{"formula": "beta-Si3N4", "sg": "P63/m", "case": "C on N's site next to P on Si's site, charge 0, on the N site with 3 Si at 1.73 to 1.74 Å", "xc": "DFT-r2SCAN", "remark": "such values missed their lab check", "Si 2p XPS binding energy shift from the pristine host (initial-state approximation, one atom 3.0 Å away from the defect center) [eV]": 0.19, "N 1s XPS binding energy shift from the pristine host (initial-state approximation, one atom 3.1 Å away from the defect center) [eV]": -0.18, "Si 2p XPS binding energy shift from the pristine host (initial-state approximation, one atom 3.2 Å away from the defect center) [eV]": 0.19, "N 1s XPS binding energy shift from the pristine host (initial-state approximation, one atom 3.3 Å away from the defect center) [eV]": -0.20, "Si 2p XPS binding energy shift from the pristine host (initial-state approximation, one atom 3.5 Å away from the defect center) [eV]": 0.19, "N 1s XPS binding energy shift from the pristine host (initial-state approximation, one atom 3.6 Å away from the defect center) [eV]": -0.17}
{"formula": "alpha-quartz SiO₂", "sg": "P3₂21", "case": "nearest-neighbor Hᵢ–N_O pair, q = 0", "xc": "DFT-r2SCAN", "remark": "such values missed their lab check; the frozen core may make Si's shifts 10 to 20% too large", "mean initial-state Si 2p binding energy shift of 2 atoms at 1.9 Å from the defect centre, relative to the pristine crystal [eV]": -0.33, "Si 2p XPS binding energy shift from the pristine host (initial-state approximation, one atom 3.3 Å away from the defect center) [eV]": 0.05, "Si 2p XPS binding energy shift from the pristine host (initial-state approximation, one atom 3.5 Å away from the defect center) [eV]": 0.12}